baddeleyite-type HfO2, nitrogen–indium complex (N_{O}–In_{Hf}), q = -1, S = 1/2, 3-fold coordinated O site with a mean Hf–O distance of 2.08 Å, approximate C1 symmetry
functional: PBEsol on HSE06 geometries
remark: this charge is never the stable one
combined contribution of all hafnium atoms to the net spin magnetisation: 0.00 electrons
combined contribution of all indium atoms to the net spin magnetisation: 0.00 electrons
combined contribution of all nitrogen atoms to the net spin magnetisation: 0.81 electrons
combined contribution of all oxygen atoms to the net spin magnetisation: 0.19 electrons